DFT results

Task: estimate the DFT-r2SCAN result for a (010)-oriented surface of orthorhombic TiRb2F5 in Immm, #71 (9.5 Å slab).
Answer: surface energy per unit area 0.51 J/m2

Q: What does r2SCAN+rVV10 give for C_{i}⁰ in tetragonal Al3CoRu2 in P4/nmm, #129 (simulation box of 24 atoms)?
A: The density of states within about 0.4 eV of the Fermi energy is 0.349 states/eV per atom.